According to DFT (r2SCAN), 1/2[1-10](111) slip in Cu₃Au (space group Pm-3m, no. 221) (glide-plane interlayer distance 2.12 Å, biaxially stretched by 2% parallel to the slip plane) has a modulus of the Burgers vector for this slip of 2.693 Å.
At the HISS level, a defect pair of the vacancy and the fluorine interstitial (V_Ge–Fᵢ) in diamond-cubic germanium (space group Fd-3m, no. 227) (net spin moment: 2 μB for charge -1, 1 μB for charge -2) (remark: the spin is unsure; such values missed their lab check) shows a vertical emission energy for radiative capture of an electron by the defect in charge state -1 of 0.13 eV, a vertical photoionization energy for electron emission from charge state -2 of 0.44 eV, an Eem for hole capture at q = -2 (vertical, if radiative) of 0.63 eV and a vertical valence-band-to-defect transition energy, initial charge -1 of 0.93 eV.
At the DFT (r2SCAN) level, iridium replacing titanium (IrTi) in rutile (titanium dioxide) shows an iridium Bader net charge at a total defect charge of +2 of 2.35 e, an iridium Bader net charge at a total defect charge of +1 of 2.13 e, an iridium Bader net charge at a total defect charge of 0 of 1.88 e and an iridium Bader net charge at a total defect charge of -1 of 1.64 e.
According to harmonic transition-state theory on RPBE//rev-vdW-DF2, SiClF₃(ads) → SiClF₂(ads) + F(ads) on Si-terminated NbSi₂(10-12) has a log₁₀(k_−1/s⁻¹), reverse step, per site with θ = 1 for each reacting adsorbate, T = 300 °C of 5.5 and a log10 of the fraction of gas-phase collisions with the surface that lead to reaction at 300 °C of -13.0.
According to rev-vdW-DF2//r2SCAN+rVV10, (1-ethyl-1,4-cyclohexadiene)(ethylbenzene)ruthenium adsorbed on a full inhibitor layer of trimethoxy(propyl)silane (bound by Si(nPr)(OMe)3 → SiC6H15O3* + ½ H2; 1.9 per nm²) on clean ruthenium (0001) surface (in-plane cell area 1.57 nm²) (remark: not checked against measurements) has a ΔE_ads for the molecularly adsorbed state (negative = stable) of -0.73 eV.
At the BEEF-vdW on rescaled rev-vdW-DF2 geometries level, Al substituting for one Ir atom at a depth of 0.6 Å in Si-terminated IrSi(011) (indexed with b < a < c, Al off-site after relaxation) (remark: the same calculation in rev-vdW-DF2 missed its lab check on pure metals) shows a substitution energy of Al for Ir relative to bulk Al and bulk Ir of 0.66 eV.
According to DFT (r2SCAN), Ge substituting for Al at the unstable stacking fault for 1/6[11-2] slip on (111) in Al (aluminum) (space group Fm-3m, no. 225) has a shortest interatomic distance from Ge at the site adjacent to the fault plane (closest site) of 2.802 Å, a nearest-neighbor distance of Ge far from the fault of 2.84 Å and a relaxation volume far from the fault of 1.8 Å³.
At the PBE0-D3(BJ)//ωB97X-D3(BJ) level, PdI → Pd + I (gas phase) (remark: not checked against measurements; includes a large, rough spin-orbit shift) shows a BDE at 0 K of 2.20 eV.
At the DFT (r2SCAN) level, nitrogen replacing oxygen (NO) in monoclinic hafnia (space group P2₁/c, no. 14) (threefold-coordinated O site, -1 charge state) shows a dNN(N–Hf) of 1.98 Å, a k_stretch(N–Hf) for the nearest Hf of 13.5 eV/Å², a d(N–Hf) for the 2nd closest Hf atom of 2.00 Å, a N–Hf stretching force constant for the 2nd nearest Hf atom of 11.5 eV/Å², a 3rd shortest N–Hf interatomic distance of 2.07 Å and a spring constant for stretching between nitrogen and the 3rd closest hafnium atom of 7.7 eV/Å².
According to DFT-PBEsol, Y₆Pt₁₃Ga₄ (space group Im-3m, no. 229) (r2SCAN lattice parameters and atomic positions) has a specific Sharvin conductance, (001) plane of 0.242 ×10¹⁵ S/m², a specific Sharvin conductance, (110) plane of 0.243 ×10¹⁵ S/m² and a specific Sharvin conductance, (111) plane of 0.245 ×10¹⁵ S/m².
At the RPBE on rescaled r2SCAN geometries level, a freestanding 0.67-nm-thick (010)-oriented thin film of NiSi (nickel monosilicide) (space group Pnma, no. 62) (4 layers of atoms, upper face decorated with ordered oxygen adatoms (3.5 nm⁻²), J ∥ [001], T = 300 K) (remark: not checked against measurements) shows a ballistic conductance per unit width G/W of 2.83 G₀/nm, a G_ballistic/A of 0.323 ×10¹⁵ S/m², a per-area ballistic conductance ratio (G/A)/(G/A)_bulk of 0.660, a conductivity relative to bulk at the same constant relaxation time of 0.282 and a fraction of the adsorbate-free film's ballistic conductance along the same lattice direction of 0.709.
At the ωB97M-V/SMD//B3LYP-D4 with no outer waters level, the aqueous conversion of [Hf(C6H4O2)(OH)4]²⁻ (octahedral, singlet, ligand bound by 2 phenolic O) to [Hf(C6H5O2)(OH)5]²⁻ (octahedral, singlet, ligand bound by 1 phenolic O, protonated at phenolic O) (balanced by liquid water; ligand, in any protonation state: catecholate) (remark: not checked against measurements) shows a standard-state Gibbs free energy change (25 °C) of 26.9 kJ mol⁻¹.
According to r2SCAN+rVV10//rev-vdW-DF2, COH(ads) → CO(ads) + H(ads) on Si-terminated Mo₅Si₃(110) (remark: not checked against measurements) has a reaction energy relative to isolated adsorbed species, without coadsorbate interactions of -0.83 eV.
At the r2SCAN ΔSCF on r2SCAN+rVV10 geometries level, a surface Ru atom (bonded to H, 6 Al and 4 Ru; level with the adsorbate-free surface's top heavy atom; one of 2 alike) beside reacted SiH4 (split into SiH2 (on Ru) and 2 × H (on Ru)) on clean RuAl(110) (at a coverage of 1.00/nm²) (remark: its lab check passed, but had no case like this; its calibration, in a metal, may not carry over; other products may be lower) shows an EB(Ru 3d5/2) (EF = 0, calibrated to one experimental line) of 278.66 eV.
At the transition-state theory on rev-vdW-DF2//r2SCAN+rVV10 level, the reaction O-H* + HfI4 → O-HfI3* + HI on methylated amorphous SiO₂ as a model for SiOCH, with 2.8 Si–CH₃ nm⁻² and 1.4 OH nm⁻² (surface cell area 1.45 nm², p = 10 Pa) (remark: this method missed its lab check on sticking probabilities; one patch of a glass that a learned potential made; the slab may have a lower form) shows an Arrhenius activation energy for reaction from the adsorbed state (250 °C) of 0.29 eV, a log10 of the rate constant from the adsorbed state in s⁻¹ at 250 °C of 9.8, a log10(k_rev/s⁻¹) at 250 °C of 7.7 and a base-10 logarithm of the reactive sticking coefficient, 250 °C of -1.9.
According to DFT-PBEsol, zirconium replacing carbon (ZrC) in 4H-silicon carbide (space group P6₃mc, no. 186) (polytype 4H, site C(k), defect charge +2, Zr off-site after relaxation) (remark: from a small supercell, whose images affect the defect strongly) has a Zr–Si distance for the 3rd nearest Si atom among the neighbors of Zr and of its initial site of 2.50 Å, a radial force constant for the 3rd shortest Zr–Si contact (counting Si atoms neighbouring Zr or its unrelaxed site) of 11.2 eV/Å², a d(Zr–C) for the 2nd–3rd closest C neighboring Zr or its starting site of 2.57 Å, a k_stretch(Zr–C) for the 2nd–3rd nearest C neighbouring Zr or its starting site of 2.3 eV/Å², a d(Zr–Si) for the 4th closest Si atom among the neighbours of Zr and of its initial site of 2.65 Å and a Zr–Si stretching force constant for the 4th nearest Si among the neighbors of Zr and of its initial site of 6.7 eV/Å².
At the r2SCAN+rVV10 level, the reaction Ru(dmbd)(CO)3 → Ru(dmbd)(CO)2* + CO* (Ru(dmbd)(CO)3 = tricarbonyl(2,3-dimethylbutadiene)ruthenium) on clean TiSi₂(001) with the C54 structure (in-plane cell area 1.57 nm²) (remark: this method missed its lab check on barriers; other bonds change too; the slab has a lower form) shows an activation barrier from the adsorbed state of 0.53 eV and an energy of the transition state with respect to the separated reactants of -2.65 eV.
At the rev-vdW-DF2//r2SCAN+rVV10 level, the reaction [C4H9S]* + Ru(EtCp)2 → EtCp* + [C4H9S]Ru(EtCp) (Ru(EtCp)2 = bis(ethylcyclopentadienyl)ruthenium) at a full inhibitor layer of butanethiol (bound by BuSH → C4H9S* + ½ H2; 6.1 per nm²), less one molecule per cell, on clean copper (111) surface (in-plane cell area 1.48 nm²) (remark: not checked against measurements; a higher saddle may lie on the way; an inhibitor lifts off the surface, over an unknown barrier; an unconfirmed saddle; includes a rearrangement of the surface; the top may be a constrained point on the way into the layer) shows an energy of the transition state with respect to the separated reactants of 2.27 eV and an activation barrier from the adsorbed state of 2.95 eV.
According to DFT (r2SCAN), an O atom (bonded to 4 In at 2.10 to 2.27 Å) in a-InZnO (In:Zn = 2:1) (defect-free quenched configuration #1) (remark: such values missed their lab check; a learned potential made the glass) has a ¹⁷O NMR quadrupolar coupling parameter C_Q of -1.83 MHz and an electric field gradient asymmetry parameter of 0.57.
At the rev-vdW-DF2//r2SCAN+rVV10 level, the reaction S (adatom) + Si (top layer) → S (top layer) + Si (adatom) (incorporation of an adatom) on clean strained Si(001)-(2×1), ε∥ = +1.5% (in-plane supercell area 2.44 nm²) (remark: not checked against measurements) shows an E_inc (negative = favorable) of 0.65 eV.
At the DFT (r2SCAN) level, a freestanding 0.68-nm-thick (110)-oriented thin film of WSi₂ (tungsten disilicide) (space group I4/mmm, no. 139) (3 atomic layers thick, top surface covered by an ordered hydrogen overlayer at 5.6 atoms nm⁻²) shows an adsorption height of H relative to the highest film atom of 1.62 Å and a d_min(H_ads–W) of 1.75 Å.
According to LAK on r2SCAN geometries, a Ga atom (bonded to 5 O; to 4 O without the defect; 3.20 Å from the defect) at an O vacancy (charge +2; the missing O was bonded to 1 In and 2 Ga; nearest metals Ga at 2.3 Å, In at 2.3 Å, Ga at 2.8 Å, Ga at 3.2 Å and Ga at 3.2 Å) in In-Ga-Zn oxide (amorphous, 1:3:2 metal atomic ratio) (remark: such values missed their lab check; a learned potential made the glass) has a ⁷¹Ga quadrupole coupling C_Q (eQV_zz/h) of -8.9 MHz.
At the B3LYP-D4/C-PCM level, TS1 for Ga-N cleavage of Ga(OH)₂(H₂O)-NHGa(OH)₂(H₂O) (GaN cluster model) by HF + H₃O⁺ in aqueous solution (3 further explicit waters, etchant at 1 mol/L, its parts already together, a path on which the metal first binds the new group; at this point: Ga-F forms) shows a Ga(central)–N(leaving) bond length of 1.941 Å, an imaginary frequency magnitude of 128 cm-1, a length of the forming Ga–F bond of 2.579 Å and an angle θ between the incipient bond and the bond to the leaving group (LG) of 79 °.
At the r2SCAN+rVV10 level, polar orthorhombic (Pca21) HfO₂ with In on 12.5% of the cation sites and compensating vacancies on 3.12% of the O sites (stress-free, one SQS (Hf₂₈In₄O₆₂), homogeneous switching, polar layers become spacers and spacers become polar) shows an average displacement of the anions with respect to the cations of 0.498 Å and an average dynamical charge per anion along the switching path of -1.94 e.